First-principles data

trigonal Cs$_{2}$SnF$_{6}$ (P$\bar{3}$m1, trigonal) by r2SCAN+rVV10 => formation energy from the elements -3.07 eV/atom
Heusler ScPd$_{2}$Al (Fm$\bar{3}$m, cubic) by PBEsol => volumetric mass density 7.55 g/cm³, DOS(E$_{F}$) 0.48 per eV per atom
YOBr (P4/nmm) by r2SCAN+D4 => volume per atom 20.5 A^3/atom
rhombohedral Ca$_{2}$BiCl (R$\bar{3}$m, rhombohedral) by r²SCAN => ε$_{inf}$ 6.64
A15 Mo$_{3}$Os by PBEsol with the coupling to phonons => electronic heat capacity coefficient γ$_{el}$ 21.07 mJ/(mol K²)
tetragonal AgCu$_{2}$TaS$_{4}$ (P$\bar{4}$2m, tetragonal) by r2SCAN+rVV10 => bulk modulus 38 GPa
Mg3Zn (P63/mmc) by r²SCAN => unscreened plasma frequency ω$_{p}$ from the r²SCAN functional 6.47 eV, ρ(300 K) for 8 nm × 8 nm wire from r2SCAN 20.1 μΩ-cm, electrical resistivity due to phonon scattering at 77 K, calculated with Ziman's formula and the r2SCAN functional 1.12 μΩ-cm, temperature coefficient of the phonon-limited resistivity at 300 K in r2SCAN 0.364 % per K, r2SCAN Drude scattering time τ at 300 K 16.7 fs, ratio of the resistivity along the least conductive direction to that along the most conductive 1.01
rhombohedral KSbSe$_{2}$ (R$\bar{3}$m, rhombohedral) by r2SCAN+rVV10 => electron density-of-states effective mass 0.29 m_e, electron effective mass in the lightest direction 0.15 m_e, largest principal value of the conduction-band effective mass tensor 1.33 m_e, energy separation to the next conduction band at the CBM 1.26 eV, DOS effective mass m$_{d}$* for holes 9.57 m_e, hole effective mass in the lightest direction 0.78 m_e
rhombohedral K$_{2}$Mg(CO$_{3}$)$_{2}$ (R$\bar{3}$m, rhombohedral) by r²SCAN => slope of wavenumber versus pressure for the highest mode at the Brillouin zone centre 6.97 cm⁻¹ per GPa, mode Grüneisen parameter γ$_{i}$ for the highest zone-centre optical mode 0.27, pressure slope dν/dP of the highest-wavenumber Raman band 6.05 cm⁻¹ per GPa, minimum Grüneisen parameter of zone-center modes above 50 cm⁻¹ -0.05, hydrostatic bulk modulus 55 GPa, ω$_{max}$(Γ) without LO-TO splitting 1444 cm^-1
cubic Ni$_{2}$TiAl (Fm$\bar{3}$m, cubic) by PBEsol => volume per atom 12.4 A^3/atom
cubic NbRuSb(110) slab (F$\bar{4}$3m, cubic) by r2SCAN+rVV10 => vacuum work function 4.25 eV
rock-salt SnAs by r2SCAN+rVV10 => volumetric mass density 6.85 g/cm³, decomposition energy (negative if stable) -8 meV/atom, atomisation energy per atom 3.35 eV/atom, DOS(E$_{F}$) 0.30 per eV per atom
tetragonal Mg$_{2}$Zn$_{3}$SeS$_{4}$ (I$\bar{4}$m2, tetragonal) by r²SCAN => formation energy from the elements -1.19 eV/atom
tetragonal KLiSe (P4/nmm, tetragonal), temperature: 300 by Boltzmann equation in PET-MAD (on a structure that the potential relaxed and DFT didn't) => average lattice thermal conductivity at 300 K from the Boltzmann transport equation with a machine-learned potential 3.60 W m⁻¹ K⁻¹, phonon thermal conductivity in the direction of highest conductivity at 300 K from Boltzmann transport calculations with an ML potential 4.30 W m⁻¹ K⁻¹, phonon thermal conductivity κ$_{ph}$ in the direction where it is lowest, from the Boltzmann equation with an ML potential at 300 K 2.20 W m⁻¹ K⁻¹, highest-to-lowest directional ratio of lattice thermal conductivity κ$_{l}$ at 300 K obtained by solving the BTE with a machine learning potential (MLP) 1.96, mean lattice contribution to the thermal conductivity at 300 K with all elements monoisotopic (Boltzmann equation, machine-learnt potential) 3.80 W m⁻¹ K⁻¹, mode-averaged relative phonon linewidth ⟨Γ/ω⟩ (MLFF + BTE, 300 K) 2.2 %
tetragonal Pt$_{5}$InSi(001) slab (P4/mmm, tetragonal) by r²SCAN => γ$_{surf}$ 1.69 J m⁻²
cubic Al (Fm$\bar{3}$m, cubic) by PBEsol, quasi-harmonic to first order => direction-averaged linear CTE at 300 K from PBEsol 20.4 ppm/K, average Grüneisen parameter at 300 K (PBEsol) 2.06 [experimental value: linear thermal expansion coefficient 25 10⁻⁶/K (fcc, 293 K), Grüneisen parameter 2.17 (293 K, from expansion)]
half-Heusler ScPtSb (F$\bar{4}$3m, cubic) by HSE06+D3 => calculated bandgap 1.02 eV
NiHg (Pm-3m) by r²SCAN => net magnetic moment μ 0.00 μB per atom
rhombohedral Ba$_{2}$BiI (R$\bar{3}$m, rhombohedral) by r2SCAN, of the electrons alone, at long wavelengths => double refraction 0.244, refr. index 2.550
rhombohedral Na$_{2}$Mg(CO$_{3}$)$_{2}$ (R$\bar{3}$, rhombohedral) by HSE06 => calculated bandgap 6.58 eV
hexagonal KGaSi (P6$_{3}$/mmc, hexagonal) by r2SCAN+rVV10 => volumetric mass density 2.85 g/cm³, decomposition energy (negative if stable) -27 meV/atom, atomisation energy per atom 3.11 eV/atom
L10 CoNi (P4/mmm, tetragonal) by r²SCAN => formation energy from the elements -0.01 eV/atom
tetragonal Tl$_{2}$HgGeSe$_{4}$ (I$\bar{4}$2m, tetragonal) by r2SCAN+rVV10 => formation energy from the elements -0.40 eV/atom
tetragonal Ta$_{4}$FeGe (P4/mcc, tetragonal) by r²SCAN => net magnetic moment μ 0.00 μB per atom